Relaxed structures from a DFT study of O on Ge's site at the I3 (T2) stacking fault on (0001) in Ge (P63/mmc)

They can include metastable forms, forms that only their symmetry keeps from distorting, and reference structures, such as a clean host or a free molecule. Many lattices were held, and may come from another functional. Learned potentials proposed many of the starting structures, and made any amorphous part.

A periodic cell with the fault and a point defect at one site (191 Ge and 1 O atoms), relaxed in r2SCAN:
192
Lattice="11.9986 -6.9274 0 0 13.8548 0 0 0 26.3789" pbc="T T T"
Ge 10 -3.491 0.048
Ge 3.992 -0.011 0.041
Ge 7.994 -0.022 0.027
Ge 1.999 3.438 0.046
Ge 5.999 3.445 0.029
Ge 9.993 3.441 0.015
Ge 0 6.907 0.021
Ge 4.005 6.905 0.027
Ge 8.007 6.916 0.042
Ge 2.006 10.368 0.015
Ge 6.001 10.372 0.029
Ge 0 13.835 0.032
Ge 10.008 -3.516 2.53
Ge 3.984 -0.018 2.519
Ge 7.991 -0.041 2.499
Ge 1.993 3.413 2.527
Ge 5.996 3.431 2.502
Ge 9.984 3.422 2.481
Ge 0.001 6.894 2.49
Ge 4.01 6.887 2.499
Ge 8.019 6.91 2.521
Ge 2.017 10.349 2.482
Ge 6.005 10.358 2.501
Ge 0.001 13.812 2.507
Ge 8.004 -2.35 3.339
Ge 5.995 1.121 3.342
Ge 9.992 1.113 3.316
Ge 0 4.59 3.339
Ge 3.995 4.578 3.338
Ge 7.993 4.594 3.322
Ge 2.007 8.04 3.315
Ge 6.005 8.049 3.342
Ge 0 11.484 3.28
Ge 4.005 11.521 3.321
Ge 1.971 1.104 3.402
Ge 10.03 8.029 3.409
Ge 0 11.382 5.729
Ge 8.007 -2.368 5.81
Ge 11.997 -2.348 5.81
Ge 5.994 1.116 5.816
Ge 9.981 1.086 5.783
Ge 3.992 4.56 5.809
Ge 7.989 4.596 5.79
Ge 2.017 8.014 5.782
Ge 6.006 8.044 5.817
Ge 4.008 11.523 5.789
Ge 1.958 1.078 5.908
Ge 10.047 8.001 5.919
Ge 7.988 -0.055 6.633
Ge 6.002 3.43 6.636
Ge 9.963 3.39 6.589
Ge 0 6.896 6.625
Ge 4.012 6.873 6.631
Ge 2.036 10.316 6.59
Ge 5.997 10.358 6.635
Ge 10.014 -3.504 6.671
Ge 3.995 -0.035 6.671
Ge 1.985 3.424 6.667
Ge 8.004 6.893 6.674
Ge 0.013 13.58 6.742
O 0.088 13.094 8.53
Ge 9.955 3.465 9.048
Ge 2.05 10.377 9.049
Ge 6.003 -3.437 9.105
Ge 10.022 -3.444 9.138
Ge 7.95 0.01 9.101
Ge 3.814 0.059 9.136
Ge 1.971 3.484 9.134
Ge 5.995 3.489 9.106
Ge 4.051 6.937 9.098
Ge 0 6.975 9.095
Ge 8.183 6.991 9.14
Ge 0.011 11.597 9.625
Ge 10.337 -5.742 9.94
Ge 3.991 -2.263 9.922
Ge 8.001 -2.292 9.945
Ge 11.997 -2.236 9.935
Ge 1.664 1.182 9.934
Ge 5.914 1.177 9.928
Ge 9.976 1.178 9.92
Ge 3.998 4.632 9.942
Ge 8.005 4.667 9.922
Ge 2.033 8.098 9.923
Ge 6.082 8.106 9.931
Ge 0 11.703 12.19
Ge 10.009 -5.7 12.37
Ge 3.987 -2.272 12.373
Ge 7.998 -2.258 12.391
Ge 1.98 1.224 12.37
Ge 5.984 1.196 12.376
Ge 10 1.203 12.367
Ge -0.001 4.651 12.388
Ge 3.996 4.67 12.388
Ge 8.01 4.656 12.373
Ge 1.998 8.13 12.369
Ge 6.01 8.122 12.379
Ge -0.001 9.364 13.095
Ge 7.997 -4.566 13.21
Ge 1.989 -1.089 13.179
Ge 5.985 -1.113 13.207
Ge 10.008 -1.105 13.211
Ge 7.995 2.348 13.199
Ge 3.994 2.362 13.205
Ge 1.987 5.822 13.212
Ge 6.009 5.812 13.207
Ge 10.007 5.841 13.177
Ge 4.001 9.276 13.201
Ge 11.994 -4.573 13.261
Ge 0 9.301 15.611
Ge 8.002 -4.587 15.688
Ge 1.989 -1.123 15.663
Ge 5.996 -1.127 15.684
Ge 9.999 -1.117 15.687
Ge -0.001 2.349 15.721
Ge 3.995 2.34 15.685
Ge 7.995 2.337 15.677
Ge 1.999 5.809 15.687
Ge 6.002 5.801 15.684
Ge 10.009 5.804 15.662
Ge 4.003 9.265 15.678
Ge 9.998 -5.748 16.517
Ge 3.991 -2.279 16.501
Ge 8 -2.277 16.515
Ge 2 1.18 16.517
Ge 5.997 1.183 16.511
Ge 10.013 1.2 16.486
Ge 3.999 4.649 16.514
Ge 8.008 4.648 16.5
Ge 0 4.659 16.526
Ge 1.986 8.126 16.486
Ge 6.001 8.11 16.512
Ge 0 11.58 16.508
Ge 10.006 1.179 18.949
Ge 1.989 8.106 18.949
Ge 9.994 -5.761 18.969
Ge 3.996 -2.292 18.959
Ge 8 -2.292 18.967
Ge 11.997 -2.288 18.975
Ge 2.001 1.167 18.969
Ge 5.997 1.171 18.965
Ge 3.997 4.635 18.967
Ge 8 4.635 18.958
Ge 11.997 4.635 18.963
Ge 5.998 8.098 18.966
Ge 9.999 -3.45 19.795
Ge 5.998 -3.447 19.792
Ge 0 0.014 19.794
Ge 4.001 0.013 19.796
Ge 8.005 0.02 19.784
Ge 1.999 3.477 19.795
Ge 6 3.48 19.791
Ge 9.998 3.481 19.793
Ge -0.001 6.948 19.796
Ge 3.992 6.947 19.784
Ge 7.997 6.94 19.796
Ge 1.999 10.408 19.793
Ge 6 -3.463 22.27
Ge 10 -3.466 22.271
Ge 4.001 0 22.27
Ge 8.001 0 22.264
Ge 1.999 3.462 22.271
Ge 5.999 3.464 22.269
Ge 9.998 3.465 22.27
Ge 0 6.928 22.272
Ge 3.998 6.927 22.264
Ge 7.998 6.927 22.27
Ge 2.002 10.392 22.27
Ge 0 13.853 22.269
Ge 4.001 -2.309 23.104
Ge 8.001 -2.312 23.103
Ge 1.999 1.151 23.103
Ge 6 1.152 23.101
Ge 9.997 1.152 23.099
Ge -0.001 4.613 23.108
Ge 3.996 4.615 23.103
Ge 7.996 4.618 23.104
Ge 2 8.079 23.099
Ge 5.998 8.079 23.101
Ge 9.999 8.078 23.103
Ge -0.001 11.543 23.102
Ge 8.003 -2.331 25.579
Ge 11.997 -2.333 25.585
Ge 1.996 1.137 25.576
Ge 5.995 1.137 25.577
Ge 9.994 1.132 25.57
Ge 3.995 4.597 25.579
Ge 7.995 4.608 25.578
Ge 2.003 8.059 25.57
Ge 6.003 8.064 25.577
Ge 10.001 8.064 25.576
Ge -0.001 11.526 25.576
Ge 4.002 11.535 25.577

A periodic cell with the fault and a point defect at one site (191 Ge and 1 O atoms), relaxed in r2SCAN:
192
Lattice="11.9986 -6.9274 0 0 13.8548 0 0 0 26.3789" pbc="T T T"
Ge 11.979 -6.915 0.019
Ge 5.98 -3.452 0.018
Ge 9.978 -3.447 0.018
Ge 3.973 0.015 0.04
Ge 7.979 0.017 0.024
Ge 11.979 0.013 0.025
Ge 1.981 3.466 0.035
Ge 5.979 3.475 0.024
Ge 9.988 3.48 0.034
Ge 3.976 6.937 0.024
Ge 7.975 6.938 0.016
Ge 1.974 10.408 0.04
Ge 11.965 -6.907 2.489
Ge 5.976 -3.45 2.487
Ge 9.973 -3.435 2.486
Ge 3.954 0.018 2.522
Ge 7.971 0.026 2.496
Ge 11.971 0.019 2.496
Ge 1.974 3.46 2.513
Ge 5.97 3.479 2.496
Ge 9.99 3.489 2.512
Ge 3.963 6.94 2.495
Ge 7.962 6.936 2.485
Ge 1.961 10.421 2.522
Ge 9.957 -5.75 3.288
Ge 3.978 -2.297 3.329
Ge 7.969 -2.284 3.317
Ge 11.979 -2.291 3.32
Ge 5.963 1.171 3.329
Ge 9.973 1.177 3.334
Ge 3.967 4.629 3.334
Ge 7.973 4.625 3.319
Ge 1.967 8.104 3.329
Ge 5.962 8.095 3.316
Ge 1.939 1.155 3.387
Ge 11.967 4.671 3.386
Ge 9.941 -5.74 5.75
Ge 3.971 -2.293 5.798
Ge 7.96 -2.267 5.785
Ge 11.975 -2.296 5.788
Ge 5.939 1.181 5.799
Ge 9.966 1.183 5.808
Ge 3.959 4.631 5.808
Ge 7.976 4.63 5.787
Ge 1.946 8.121 5.8
Ge 5.94 8.094 5.784
Ge 1.86 1.135 5.894
Ge 11.948 4.752 5.894
Ge 5.977 -3.451 6.615
Ge 9.956 -3.426 6.584
Ge 3.936 0.014 6.627
Ge 7.955 0.039 6.623
Ge 11.965 0.012 6.624
Ge 1.965 3.458 6.639
Ge 5.974 3.487 6.624
Ge 9.989 3.498 6.638
Ge 3.943 6.947 6.622
Ge 7.943 6.946 6.582
Ge 1.957 10.441 6.627
Ge 11.8 -6.809 6.92
Ge 10.014 -3.481 9.047
Ge 8.02 6.921 9.045
Ge 6.046 -3.491 9.086
Ge 4.053 -0.058 9.091
Ge 8.052 0.038 9.093
Ge 1.918 3.283 9.109
Ge 6.016 3.453 9.096
Ge 10.114 3.625 9.108
Ge 0.019 6.918 9.095
Ge 3.993 6.862 9.093
Ge 2.077 10.375 9.091
Ge 10.149 7.994 9.643
O 0.644 -0.372 9.686
Ge 4.069 -2.35 9.935
Ge 8.034 -2.306 9.912
Ge 11.997 -2.335 9.914
Ge 6.024 1.147 9.93
Ge 10.07 1.248 9.916
Ge 3.953 4.51 9.918
Ge 8.02 4.632 9.914
Ge 6.014 8.048 9.912
Ge 2.02 8.065 9.93
Ge 1.986 0.875 10.011
Ge 0.233 11.697 10.012
Ge 10.096 -5.828 12.183
Ge 4.032 -2.327 12.388
Ge 8.036 -2.329 12.36
Ge 2.036 1.116 12.441
Ge 6.033 1.138 12.381
Ge 10.03 1.15 12.368
Ge 0.022 4.594 12.366
Ge 4.019 4.594 12.369
Ge 8.031 4.613 12.366
Ge 2.032 8.063 12.381
Ge 6.035 8.06 12.359
Ge 0.052 11.534 12.442
Ge 8.078 -4.664 13.109
Ge 6.032 -1.176 13.206
Ge 10.027 -1.166 13.192
Ge 0.012 2.278 13.181
Ge 4.036 2.295 13.214
Ge 8.03 2.304 13.2
Ge 2.019 5.749 13.2
Ge 6.023 5.753 13.192
Ge 10.032 5.779 13.181
Ge 0.031 9.212 13.215
Ge 4.035 9.219 13.206
Ge 2.045 -1.181 13.275
Ge 8.038 -4.641 15.62
Ge 2.03 -1.172 15.733
Ge 6.022 -1.167 15.683
Ge 10.016 -1.159 15.672
Ge 0.008 2.292 15.666
Ge 4.018 2.296 15.691
Ge 8.018 2.303 15.678
Ge 2.015 5.76 15.678
Ge 6.012 5.761 15.672
Ge 10.018 5.775 15.666
Ge 0.021 9.227 15.691
Ge 4.022 9.223 15.683
Ge 10.015 -5.781 16.511
Ge 4.032 -2.327 16.528
Ge 8.023 -2.332 16.488
Ge 6.022 1.145 16.512
Ge 10.016 1.147 16.511
Ge 2.013 1.151 16.515
Ge 0.013 4.605 16.499
Ge 4.016 4.609 16.511
Ge 8.018 4.615 16.499
Ge 2.021 8.069 16.512
Ge 6.032 8.075 16.488
Ge 0.011 11.538 16.515
Ge 8.009 -2.323 18.949
Ge 6.016 8.079 18.949
Ge 10.005 -5.777 18.965
Ge 4.014 -2.318 18.975
Ge 6.008 1.148 18.964
Ge 10.006 1.149 18.964
Ge 2.005 1.155 18.967
Ge 0.006 4.612 18.956
Ge 4.007 4.614 18.964
Ge 8.007 4.615 18.956
Ge 2.009 8.076 18.964
Ge 0.002 11.54 18.967
Ge 6.013 -3.471 19.796
Ge 10.007 -3.467 19.791
Ge 0.006 -0.003 19.791
Ge 4.006 -0.003 19.791
Ge 8.007 -0.01 19.786
Ge 2.005 3.464 19.792
Ge 6.008 3.46 19.79
Ge 10.002 3.459 19.793
Ge 0.007 6.922 19.79
Ge 4.012 6.926 19.786
Ge 8.006 6.922 19.791
Ge 2.006 10.388 19.79
Ge 11.992 -6.922 22.266
Ge 5.996 -3.46 22.27
Ge 9.995 -3.458 22.267
Ge 3.993 0.004 22.266
Ge 7.993 0.003 22.263
Ge 11.994 0.005 22.268
Ge 1.994 3.47 22.266
Ge 5.993 3.467 22.267
Ge 9.992 3.467 22.266
Ge 3.995 6.933 22.263
Ge 7.993 6.93 22.267
Ge 1.994 10.396 22.265
Ge 9.99 -5.768 23.098
Ge 3.99 -2.304 23.103
Ge 7.992 -2.303 23.098
Ge 11.993 -2.304 23.102
Ge 1.992 1.16 23.096
Ge 5.989 1.157 23.1
Ge 9.99 1.159 23.099
Ge 3.991 4.623 23.099
Ge 7.991 4.62 23.101
Ge 11.99 4.622 23.096
Ge 1.993 8.089 23.1
Ge 5.991 8.085 23.098
Ge 9.977 -5.761 25.57
Ge 3.976 -2.296 25.581
Ge 7.979 -2.294 25.569
Ge 11.985 -2.3 25.575
Ge 1.981 1.164 25.568
Ge 5.976 1.164 25.576
Ge 9.981 1.168 25.573
Ge 3.978 4.626 25.574
Ge 7.983 4.625 25.574
Ge 11.981 4.63 25.568
Ge 1.979 8.097 25.576
Ge 5.975 8.091 25.568

A periodic cell with the fault and a point defect at one site (191 Ge and 1 O atoms), relaxed in r2SCAN:
192
Lattice="11.9986 -6.9274 0 0 13.8548 0 0 0 26.3789" pbc="T T T"
Ge 5.993 -3.454 0.042
Ge 9.996 -3.461 0.033
Ge 0.029 0.017 0.001
Ge 3.97 0.018 0
Ge 7.987 0.001 0.042
Ge 2 3.43 0
Ge 6.003 3.466 0.032
Ge 10.006 3.474 0.042
Ge 0.005 6.918 0.042
Ge 3.994 6.917 0.042
Ge 8.011 6.929 0.042
Ge 2 10.389 0.033
Ge 9.977 -3.451 2.503
Ge 5.944 -3.406 2.512
Ge 7.921 0.019 2.512
Ge 0.244 0.141 2.466
Ge 3.757 0.141 2.465
Ge 2 3.183 2.465
Ge 6.022 3.477 2.502
Ge 10.054 3.522 2.512
Ge 0.022 6.851 2.512
Ge 3.977 6.85 2.512
Ge 8.077 6.946 2.512
Ge 2 10.366 2.503
O 2 1.156 2.573
Ge 7.976 -2.297 3.35
Ge 9.998 1.155 3.335
Ge 1.999 8.057 3.35
Ge 5.999 8.082 3.335
Ge 10.121 -5.741 3.354
Ge 3.909 -2.219 3.354
Ge 5.876 1.188 3.354
Ge 0.033 4.495 3.354
Ge 3.967 4.495 3.354
Ge 8.02 4.631 3.35
Ge 0.089 11.636 3.354
Ge 1.999 1.154 5.58
Ge 10.037 -5.781 5.828
Ge 3.986 -2.271 5.828
Ge 7.999 -2.311 5.818
Ge 5.96 1.147 5.828
Ge 9.998 1.154 5.807
Ge 0.026 4.588 5.828
Ge 3.973 4.587 5.828
Ge 7.998 4.617 5.819
Ge 1.999 8.083 5.818
Ge 5.998 8.081 5.807
Ge 0.012 11.584 5.828
Ge 5.987 -3.457 6.626
Ge 10.005 -3.466 6.641
Ge 3.925 0.044 6.65
Ge 7.987 0.007 6.626
Ge 2 3.378 6.65
Ge 5.995 3.461 6.642
Ge 10.012 3.471 6.626
Ge 0 6.913 6.626
Ge 3.999 6.913 6.626
Ge 8.012 6.935 6.626
Ge 2 10.398 6.641
Ge 0.075 0.043 6.65
Ge 9.997 -3.463 9.116
Ge 0.005 0.003 9.122
Ge 3.994 0.003 9.122
Ge 7.994 0.004 9.104
Ge 11.997 -0.007 9.104
Ge 1.999 3.457 9.122
Ge 6 3.464 9.116
Ge 10.004 3.466 9.105
Ge 4 6.921 9.104
Ge 8.004 6.931 9.104
Ge 1.999 10.39 9.116
Ge 5.993 10.393 9.104
Ge 10 -5.772 9.941
Ge 3.996 -2.309 9.941
Ge 7.994 -2.308 9.93
Ge 5.996 1.155 9.941
Ge 9.997 1.154 9.928
Ge -0.001 4.615 9.941
Ge 3.998 4.615 9.941
Ge 8.001 4.62 9.931
Ge 1.998 8.077 9.931
Ge 5.998 8.081 9.928
Ge 0.001 11.547 9.941
Ge 1.999 1.154 9.957
Ge 9.999 -5.77 12.393
Ge 4 -2.31 12.393
Ge 7.997 -2.307 12.385
Ge 2.001 1.155 12.403
Ge 6.001 1.157 12.393
Ge 9.999 1.155 12.384
Ge -0.001 4.619 12.393
Ge 4.002 4.619 12.393
Ge 8.003 4.621 12.385
Ge 2 8.079 12.385
Ge 6 8.083 12.384
Ge 0.002 11.544 12.393
Ge 7.996 -4.616 13.215
Ge 11.997 -4.617 13.221
Ge 5.998 -1.154 13.218
Ge 9.995 -1.153 13.215
Ge 4.001 2.31 13.221
Ge 8.002 2.312 13.215
Ge 2 5.772 13.218
Ge 6.003 5.774 13.215
Ge 10 5.774 13.218
Ge 0 9.233 13.215
Ge 3.999 9.233 13.215
Ge 2 12.699 13.221
Ge 7.996 -4.615 15.693
Ge 11.997 -4.616 15.697
Ge 6 -1.154 15.694
Ge 9.996 -1.152 15.693
Ge 4.002 2.311 15.697
Ge 8.003 2.312 15.693
Ge 2 5.773 15.694
Ge 6.003 5.775 15.693
Ge 9.999 5.774 15.695
Ge 0.001 9.233 15.693
Ge 4 9.233 15.692
Ge 2 12.698 15.697
Ge 9.996 -5.77 16.519
Ge 7.999 -2.307 16.524
Ge 11.997 -2.305 16.519
Ge 2.001 1.156 16.519
Ge 6.004 1.157 16.519
Ge 10 1.156 16.524
Ge 4.004 4.622 16.519
Ge 8.002 4.62 16.525
Ge 2.001 8.081 16.524
Ge 6.001 8.083 16.524
Ge 0 11.543 16.519
Ge 4.002 11.543 16.519
Ge 7.997 -2.308 18.977
Ge 11.994 -2.304 18.97
Ge 1.999 1.155 18.971
Ge 6.004 1.156 18.97
Ge 9.998 1.155 18.977
Ge 4.002 4.623 18.97
Ge 8 4.619 18.978
Ge 11.996 4.613 18.97
Ge 1.999 8.081 18.977
Ge 5.999 8.082 18.977
Ge 9.993 8.084 18.97
Ge 4.001 11.541 18.97
Ge 6 -3.464 19.807
Ge 9.999 -3.463 19.801
Ge 4.006 -0.002 19.785
Ge 8.001 0.001 19.807
Ge 2 3.471 19.785
Ge 6 3.465 19.801
Ge 9.999 3.463 19.807
Ge -0.001 6.929 19.807
Ge 4.001 6.929 19.807
Ge 7.998 6.929 19.807
Ge 11.993 6.925 19.785
Ge 2 10.392 19.801
Ge 6 -3.465 22.283
Ge 9.998 -3.461 22.276
Ge 4.008 -0.003 22.253
Ge 8.002 0.003 22.283
Ge 11.997 0.002 22.283
Ge 2.001 3.474 22.253
Ge 6.002 3.466 22.276
Ge 10.001 3.463 22.283
Ge 4.003 6.929 22.283
Ge 7.999 6.931 22.283
Ge 11.991 6.924 22.253
Ge 2.001 10.391 22.276
Ge 2 1.155 23.039
Ge 10.002 -5.771 23.106
Ge 3.997 -2.306 23.106
Ge 7.997 -2.307 23.112
Ge 5.996 1.156 23.105
Ge 9.999 1.155 23.125
Ge 0.001 4.616 23.106
Ge 3.999 4.615 23.105
Ge 8.001 4.62 23.111
Ge 2 8.08 23.112
Ge 5.999 8.083 23.125
Ge 0.003 11.549 23.106
Ge 1.999 1.154 25.486
Ge 10.002 -5.77 25.58
Ge 3.995 -2.307 25.579
Ge 7.995 -2.307 25.584
Ge 11.997 -2.313 25.579
Ge 5.995 1.157 25.579
Ge 9.998 1.154 25.604
Ge 3.999 4.614 25.579
Ge 8.002 4.621 25.584
Ge 1.999 8.078 25.584
Ge 5.998 8.082 25.604
Ge 0.004 11.547 25.58

A periodic cell with the fault and a point defect at one site (191 Ge and 1 O atoms), relaxed in r2SCAN:
192
Lattice="11.9986 -6.9274 0 0 13.8548 0 0 0 26.3789" pbc="T T T"
Ge 9.968 -3.48 0.028
Ge 7.955 -0.02 0.026
Ge 11.976 -0.028 0.029
Ge 9.976 3.442 0.017
Ge 5.99 3.459 0.034
Ge 3.96 6.9 0.026
Ge 7.968 6.919 0.017
Ge 1.97 10.373 0.028
Ge 5.963 10.387 0.029
Ge 3.899 0.038 0.12
Ge 1.982 3.358 0.119
Ge 11.923 6.885 0.074
Ge 9.967 -3.511 2.495
Ge 5.933 -3.411 2.496
Ge 7.964 -0.026 2.491
Ge 0.162 0.094 2.526
Ge 9.997 3.44 2.482
Ge 6.012 3.471 2.5
Ge 0.012 6.844 2.495
Ge 3.959 6.911 2.49
Ge 7.977 6.938 2.482
Ge 1.943 10.388 2.495
Ge 3.837 0.181 2.653
Ge 2.075 3.233 2.653
Ge 7.979 -2.326 3.328
Ge 3.9 -2.233 3.343
Ge 9.994 1.109 3.316
Ge 5.987 1.175 3.343
Ge 0.015 4.495 3.343
Ge 4.01 4.598 3.343
Ge 8.007 4.623 3.317
Ge 11.964 4.675 3.271
Ge 10.03 8.024 3.271
Ge 1.975 8.073 3.328
Ge 5.957 8.101 3.316
O 2.666 1.539 3.68
Ge 2.146 1.239 5.57
Ge 10.013 -5.766 5.736
Ge 0.013 11.554 5.736
Ge 8.014 -2.3 5.794
Ge 11.994 -2.301 5.799
Ge 6.051 1.174 5.801
Ge 10.021 1.167 5.785
Ge 8.014 4.627 5.785
Ge 4.042 4.653 5.801
Ge 2.015 8.091 5.794
Ge 6.021 8.095 5.785
Ge 4.005 11.538 5.799
Ge 0.083 0.048 6.458
Ge 6.018 -3.456 6.621
Ge 10.007 -3.473 6.619
Ge 4.043 0.01 6.57
Ge 8.036 0.007 6.63
Ge 2.03 3.497 6.57
Ge 6.024 3.478 6.638
Ge 10.02 3.484 6.608
Ge 0.016 6.94 6.621
Ge 8.027 6.936 6.608
Ge 4.024 6.956 6.63
Ge 1.996 10.403 6.619
Ge 0.047 0.028 8.987
Ge 6.004 -3.457 9.094
Ge 10.001 -3.464 9.09
Ge 3.996 0.017 9.061
Ge 8.013 0.005 9.1
Ge 2.012 3.453 9.061
Ge 6.014 3.472 9.106
Ge 10.011 3.472 9.082
Ge 0.008 6.929 9.094
Ge 4.011 6.937 9.099
Ge 8.012 6.934 9.082
Ge 2.001 10.394 9.09
Ge 10.03 -5.781 9.883
Ge 4 -2.297 9.904
Ge 8.005 -2.306 9.923
Ge 2.008 1.159 9.911
Ge 6.004 1.156 9.91
Ge 10.01 1.164 9.922
Ge 0.01 4.613 9.904
Ge 4.003 4.621 9.91
Ge 8.014 4.627 9.921
Ge 2.005 8.085 9.922
Ge 6.013 8.088 9.922
Ge 0.008 11.577 9.883
Ge 10.014 -5.779 12.349
Ge 0.002 11.562 12.349
Ge 4.002 -2.301 12.362
Ge 8.003 -2.308 12.374
Ge 2.002 1.156 12.369
Ge 5.999 1.152 12.367
Ge 10.004 1.159 12.374
Ge 0.008 4.616 12.362
Ge 3.997 4.62 12.367
Ge 8.005 4.622 12.374
Ge 2.002 8.086 12.374
Ge 6.006 8.085 12.374
Ge 8.011 -4.622 13.192
Ge 2 -1.153 13.196
Ge 6 -1.155 13.202
Ge 10.004 -1.155 13.196
Ge 0.001 2.309 13.196
Ge 4.001 2.31 13.197
Ge 7.999 2.309 13.198
Ge 1.999 5.775 13.202
Ge 5.999 5.773 13.198
Ge 10.003 5.775 13.203
Ge 0.003 9.249 13.192
Ge 4.002 9.242 13.196
Ge 11.991 -4.623 15.677
Ge 5.992 -1.159 15.681
Ge 9.993 -1.159 15.678
Ge 3.992 2.305 15.678
Ge 7.992 2.304 15.679
Ge 11.991 2.309 15.676
Ge 1.993 5.769 15.681
Ge 5.991 5.769 15.679
Ge 9.993 5.77 15.683
Ge 3.992 9.234 15.678
Ge 7.995 9.231 15.676
Ge 1.992 12.696 15.677
Ge 7.992 -2.314 16.511
Ge 11.991 -2.314 16.507
Ge 9.993 1.15 16.509
Ge 1.992 1.15 16.507
Ge 5.992 1.151 16.509
Ge 3.993 4.614 16.509
Ge 7.99 4.614 16.511
Ge 11.992 4.614 16.511
Ge 1.992 8.079 16.511
Ge 5.992 8.08 16.509
Ge 9.992 8.079 16.511
Ge 3.992 11.542 16.507
Ge 7.981 -2.317 18.97
Ge 11.983 -2.318 18.961
Ge 1.982 1.145 18.962
Ge 5.982 1.147 18.964
Ge 9.983 1.142 18.968
Ge 3.985 4.608 18.964
Ge 7.981 4.608 18.968
Ge 11.985 4.607 18.965
Ge 1.983 8.071 18.97
Ge 5.98 8.075 18.968
Ge 9.982 8.076 18.965
Ge 3.983 11.537 18.961
Ge 9.986 -3.469 19.797
Ge 3.984 -0.009 19.79
Ge 7.978 -0.007 19.801
Ge 11.983 -0.014 19.802
Ge 1.984 3.455 19.79
Ge 5.98 3.453 19.803
Ge 9.983 3.453 19.793
Ge 3.983 6.913 19.801
Ge 7.981 6.92 19.793
Ge 11.98 6.917 19.787
Ge 1.988 10.383 19.797
Ge 5.979 10.385 19.802
Ge 9.986 -3.473 22.275
Ge 3.976 -0.009 22.265
Ge 7.968 -0.01 22.282
Ge 11.978 -0.024 22.283
Ge 1.98 3.449 22.265
Ge 5.972 3.448 22.284
Ge 9.978 3.447 22.268
Ge 3.975 6.906 22.282
Ge 7.974 6.918 22.268
Ge 11.972 6.912 22.26
Ge 1.985 10.385 22.275
Ge 5.968 10.386 22.283
Ge 7.977 -2.324 23.102
Ge 11.991 -2.337 23.133
Ge 1.972 1.139 23.084
Ge 5.962 1.14 23.13
Ge 9.976 1.136 23.105
Ge 3.968 4.594 23.13
Ge 7.977 4.606 23.096
Ge 11.976 4.603 23.098
Ge 1.976 8.071 23.101
Ge 5.971 8.072 23.105
Ge 9.974 8.071 23.098
Ge 3.971 11.553 23.133
Ge 1.908 1.102 25.545
Ge 3.961 -2.287 25.623
Ge 7.969 -2.327 25.572
Ge 5.937 1.141 25.618
Ge 9.965 1.128 25.578
Ge -0.001 4.575 25.623
Ge 3.956 4.572 25.618
Ge 7.981 4.609 25.565
Ge 11.971 4.6 25.566
Ge 1.969 8.066 25.572
Ge 5.959 8.067 25.578
Ge 9.969 8.068 25.566
